When K₂Sb₃ (potassium antimonide) (space group Fmmm) is calculated with r2SCAN+rVV10, the density is 3.92 g/cm³, the energy above competing phases is 18 meV/atom, the cohesive energy is 2.49 eV/atom and the states at Fermi level is 0.05 per eV per atom.
When TlSnF₅ (thallium tin fluoride) (space group P4/m) is calculated with r2SCAN+rVV10, the density is 5.58 g/cm³, the energy above competing phases is 18 meV/atom and the cohesive energy is 4.01 eV/atom.
We ran r2SCAN+rVV10 on RbLiBeF₄ (rubidium lithium beryllium fluoride) (space group P6₃) and found that its density is 2.99 g/cm³, its energy above competing phases is 1 meV/atom and its cohesive energy is 4.77 eV/atom.
When Mg2GaN (space group P63/mmc) is calculated with r2SCAN+rVV10, the density is 3.58 g/cm³, the energy above competing phases is 137 meV/atom, the cohesive energy is 3.39 eV/atom and the states at Fermi level is 0.27 per eV per atom.
When RbAuH₂ (rubidium gold hydride) (space group P6₃/mmc) is calculated with PBEsol, the density is 4.87 g/cm³.
We ran r2SCAN on the Hf-Au-Zn compound HfAu₂Zn (space group P4/mmm) and found that its density is 15.27 g/cm³ and its cohesive energy is 4.06 eV/atom.
We ran r2SCAN on double perovskite Ba2MgWO6 (space group Fm-3m) and found that its density is 7.20 g/cm³, its energy above competing phases is -54 meV/atom and its cohesive energy is 6.09 eV/atom.
When Ag2CdI4 (space group I-4) is calculated with r2SCAN+rVV10, the density is 5.45 g/cm³, the energy above competing phases is 18 meV/atom and the cohesive energy is 2.37 eV/atom.
When the Rh-Tl compound RhTl₂ (space group I4/mcm) is calculated with PBE, the density is 12.71 g/cm³, the energy above competing phases is 34 meV/atom, the cohesive energy is 3.21 eV/atom and the states at Fermi level is 0.57 per eV per atom.
When Sr₂GaSi₃ (strontium gallium silicide) (space group P6̄m2) is calculated with r2SCAN, the density is 3.91 g/cm³, the energy above competing phases is 24 meV/atom, the cohesive energy is 3.87 eV/atom and the states at Fermi level is 0.39 per eV per atom.
We ran r2SCAN+rVV10 on Hf₅Si₃N (space group Cmcm) and found that its density is 11.29 g/cm³, its energy above competing phases is 99 meV/atom, its cohesive energy is 6.89 eV/atom and its states at Fermi level is 0.29 per eV per atom.
We ran r2SCAN+rVV10 on Cs₃(NO₃)I₂ (space group P2₁/m) and found that its density is 4.28 g/cm³, its energy above competing phases is 35 meV/atom and its cohesive energy is 3.46 eV/atom.
We ran r2SCAN on Ba3ZnNb2O9 (space group P-3m1) and found that its density is 6.50 g/cm³, its energy above competing phases is -24 meV/atom and its cohesive energy is 6.08 eV/atom. When it is measured, the density is 6.511 g/cm³ (1:2 ordered hexagonal perovskite, theoretical density from lattice parameters).
We ran r2SCAN on WMo2Te2O15 (space group P1) (no spin) and found that its density is 5.89 g/cm³ and its cohesive energy is 4.93 eV/atom.
We ran r2SCAN+rVV10 on cubic Mg₂Ge and found that its density is 3.14 g/cm³, its energy above competing phases is -94 meV/atom and its cohesive energy is 2.91 eV/atom. As measured, Mg2Ge (Fm-3m) has a density of 3.08 g/cm³ (antifluorite).
We ran PBEsol on Ca₂La₃Ge₃ (calcium lanthanum germanide) (space group P6₃/mcm) and found that its density is 5.27 g/cm³ and its states at Fermi level is 0.42 per eV per atom.